Computed values

- β-Si₃N₄, silicon on the nitrogen site adjacent to the hydrogen interstitial (Si_{N}–Hᵢ), charge -1, spin 1/2, on the N site with 3 Si at a mean 1.74 Å, about C1 symmetry, nucleus: N with 3 Si at 1.71 to 1.77 Å, 3.26 Å from the atom with the most spin: HSE06 (remark: this charge is never the stable one) principal ¹⁴N hyperfine value (smallest in size) 13.1 MHz, principal ¹⁴N hyperfine value (middle in size) 13.2 MHz, principal ¹⁴N hyperfine value (largest in size) 16.7 MHz, core-polarization part of the isotropic ¹⁴N hyperfine coupling -0.82 MHz
- amorphous SiO₂ surface with an OH density of 4.1 nm⁻², reaction O-H* + Ru(dmbd)(CO)3 → O-Ru(CO)3(dmbd·H)* (Ru(dmbd)(CO)3 = tricarbonyl(2,3-dimethylbutadiene)ruthenium) at a full inhibitor layer of (dimethylamino)trimethylsilane (bound by SiMe3(NMe2) + H* → SiC3H9* + C2H7N; 2.8 per nm²), less one molecule per cell,, 1.45 nm² surface unit cell: r2SCAN+rVV10 (remark: one patch of a glass that a learned potential made; the slab has a lower form) reacting H-C distance at the transition state 1.39 Å, reacting Ru-O distance at the transition state 2.20 Å, reacting O-H distance at the transition state 1.27 Å, reacting Ru-C distance at the transition state 2.30 Å
- (2×2) phase of fcc-site O on Ir(111) at 1/4 ML coverage, C atom (bonded to H, C and 2 Co, and to Ir of the surface) of intact adsorbed dicobalt hexacarbonyl tert-butylacetylene, at a coverage of 0.98/nm²: RPBE ΔSCF on r2SCAN+rVV10 geometries (remark: not checked against measurements; at best metastable, as a reacted form is lower) core-level C 1s binding-energy shift (relative to C bonded to H, C and 2 Co in gaseous CCTBA, after adding the adsorbate-free surface's work function) -0.25 eV
- elementary step MoOF₄* + * → MoF₄* + O* on Mo(321): r2SCAN+rVV10//rev-vdW-DF2 (remark: this method puts whole depositions too far uphill) reaction energy (each species adsorbed separately) -1.14 eV
- anatase TiO2 with 2 Al for Ti and 2 interstitial H in 8 formula units, lowest arrangement found, stress-free, space group P21: r2SCAN+rVV10 (remark: not checked against measurements) mean bond length of Ti 1.935 Å, shortest bond of Ti 1.879 Å, effective coordination number of Ti 5.7, largest displacement of Ti from its ideal site 0.12 Å, mean bond length of Al 1.900 Å, shortest bond of Al 1.859 Å
- bare W(110), reaction MoCp2H2 → C10H11Mo* + H* (by C-H scission; MoCp2H2 = bis(cyclopentadienyl)dihydridomolybdenum) at a full inhibitor layer of bis(dimethylamino)dimethylsilane (bound by SiMe2(NMe2)2 → SiC4H12N* + C2H6N*; 1.3 per nm²), 1.48 nm² cell: rev-vdW-DF2//r2SCAN+rVV10 (remark: not checked against measurements; an unconfirmed saddle; other bonds change too; the inhibitors move aside, over an unknown barrier; the top may be a constrained point on the way into the layer) transition-state energy (relative to the separated reactants) 0.51 eV, activation barrier (from the adsorbed state) 1.10 eV
- non-crystalline InGaZnO₄ formed by cooling at 270 kelvin per picosecond, O atom (bonded to 2 In, 1 Ga and 1 Zn at 1.81 to 2.37 Å), quenched, defect-free, sample ID 5: HSE06 on r2SCAN geometries (remark: such values missed their lab check; a learned potential made the glass) quadrupole coupling C_Q of ¹⁷O -4.94 MHz
- vacant O site in amorphous In–Ga–Zn oxide (In:Ga:Zn = 5:1:3), sample #3, 168 atoms: HSE06 (relaxed in HSE06) + transition-state theory with r2SCAN prefactors (remark: a learned potential made the glass; not checked against measurements) log10 of the defect's diffusivity in cm²/s (charge +2, at 100 °C) -21.8, log10 of the defect's diffusivity in cm²/s (charge +2, at 200 °C) -17.3, log10 of the defect's diffusivity in cm²/s (charge +2, at 300 °C) -14.3, log10 of the defect's diffusivity in cm²/s (charge +2, at 400 °C) -12.3
- clean Cu(111), ordered monolayer of the alcohol C4H10O (R-OH → RO* + ½ H2, R = butyl): optB88-vdW on rev-vdW-DF2 geometries (remark: not checked against measurements; a small difference, which magnifies errors) reaction energy per added molecule (on going from 3.64 to 4.55 per nm², negative if favourable) -0.6 eV, reaction energy per added molecule (on going from 4.55 to 5.21 per nm², negative if favourable) -0.1 eV
- hydroxylated monoclinic HfO2(-111), with 2.3 terminal OH and 2.3 bridging OH per nm², surface Hf atom (bonded to 7 O, and to F of the adsorbate; 1.9 Å below the adsorbate-free surface's top heavy atom) beside intact adsorbed WF6, coverage 0.76 per nm²: r2SCAN ΔSCF on r2SCAN+rVV10 geometries (remark: its lab check passed, but had no case like this; less sure for a transition metal in a compound) core-level Hf 4f7/2 binding-energy shift (relative to the substrate's own line) 0.43 eV, initial-state part of the Hf 4f7/2 shift (relative to the substrate's own line) 0.31 eV, final-state (screening) part of the Hf 4f7/2 shift (relative to the substrate's own line) 0.12 eV
- Pca21-phase ZrO₂ in which Ce fills adjacent cation planes normal to b in turn, on 6.25% of the cation sites, Zr₃₀Ce₂O₆₄ simulation cell under stress-free conditions, homogeneous 180° switching with the roles of the ferroelectric and spacer layers reversed: r2SCAN+rVV10 mean travel of the anions relative to the cations 0.561 Å, effective charge of an anion over its travel -1.96 e
- elementary step CH₂NH* → CH₂N* + H* at the Co/Si-terminated (100) surface of CoSi: harmonic transition-state theory on optB88-vdW//rev-vdW-DF2 (remark: the same calculation in rev-vdW-DF2 missed its lab check on barriers) log10 of the forward rate constant in s⁻¹ (200 °C) 0.1, log10 of the forward rate constant in s⁻¹ (300 °C) 2.5, log10 of the forward rate constant in s⁻¹ (400 °C) 4.1, log10 of the backward rate constant in s⁻¹ (300 °C, per site at unit coverages) 5.6, log10 of the reaction probability per collision from the gas (300 °C) -0.1